Simulation summary

At the r2SCAN level, Zr2Mo2CN3 in Imm2 (+1% uniaxial strain along [010]) shows a longest distance from C to its first shell of neighbours of 2.353 Å and a mean transverse strain of -0.263 %.